Computed values

According to HSE12, Au<sub>2</sub>Cu<sub>2</sub>Sn [#107] has a density of states within about 0.4 eV of the Fermi energy of 0.225 states/eV per atom.
According to DFT-r2SCAN, ordered In<sub>0.4</sub>Al<sub>0.6</sub>P [#5] has an atomic volume of 22 Å³/atom.
According to DFT (LDA), MoOICl<sub>3</sub> [#1] (remark: doubtful) has a harmonic average of the effective mass of holes over crystal directions of 0.596 m₀.
At the DFT-HSE06 level, the point defect F<sub>B</sub> in Co<sub>2</sub>B [#140] (1 in 8) (remark: doubtful: the cells may be in different spin or electronic states, so their differences needn't come from the stated change) shows a substitutional energy of -0.6 eV.